We ran r2SCAN+D4 on Cu8AlTa21Se43 in P3 and found that its ρ_calc is 7.47 g/cc, its decomposition energy (negative if stable) is 59 meV per atom and its total density of states (TDOS) at EF is 0.33 per eV per atom.